DFT results

[B2GP-PLYP-D3(BJ)//ωB97X-D3(BJ)] gas-phase dissociative ionization e⁻ + CoCp(NH3) → CoCp + NH3⁺ + 2 e⁻ (remark: not checked against measurements): thermochemical threshold energy at 0 K = 11.44 eV
[RPA+rSE@PBEsol//r2SCAN+rVV10] NH3 adsorbed on the hydroxylated monoclinic HfO2 (001) surface (7.6 bridging OH/nm²), molecularly adsorbed at 0.95 per nm² (remark: not checked against measurements): adsorption energy (negative if bound) = -1.19 eV
[PBE0-D3(BJ)/SMD//B3LYP-D4] aqueous cleavage of the Si-O bond of SiF3-OAs(OH)2 (a cluster model of arsenic-doped oxide) by F⁻, 3 additional explicit water molecules, 1 M etchant, associative mechanism (remark: this method missed its lab check; the change with temperature is unreliable): log10 of the Eyring rate per bond in s⁻¹ (80 °C, 1 mol/L of etchant) = 7.2
[r2SCAN+rVV10] GaEt3 adsorbed on bare anatase TiO2(101), molecularly adsorbed at 0.86 per nm²: deformation energy of the surface = 0.21 eV, deformation energy of the adsorbate = 0.34 eV, interaction energy of the deformed adsorbate and surface = -1.97 eV, nonlocal dispersion term of the adsorption energy = -0.62 eV